Computed values

We ran AM05 on Ni [Fm-3m] (no spin) (remark: doubtful: it includes the strain energy of another functional's geometry) and found that its energy with respect to the ferromagnetically initialized state is 50.36 meV per Ni atom.
We ran DFT (LDA) on NiWO<sub>4</sub> [No. 65] (AFM, alternating (001) planes) (remark: doubtful: it includes the strain energy of another functional's geometry) and found that its energy with respect to the ferromagnetically initialized state is 39.78 meV per Ni atom.